GGA-PBEsol gives a slab model of the (10-10) surface of SnSc₂MgO₆ (~9 Å thick, indexed on the ordered crystal's axes, outermost Sc replaced by Al) an electron affinity χ of 4.9 eV.
GGA-PBEsol predicts that a neutral Br vacancy in Mo3S3Br [R-3] (28-atom cell, from the pure elements) has a ΔE_f of 3.4 eV.